DFT results

Formula; Symmetry; Method; EFG tensor eigenvalue V_zz for La [×10²¹ V/m²]; Asymmetry parameter of the electric field gradient at La; La NQCC (absolute value) [MHz]; Highest ν_NQR(La) [MHz]
Rb5LaMo4O16; P2/m; DFT-r2SCAN; -21.0; 0.15; 104; 22.3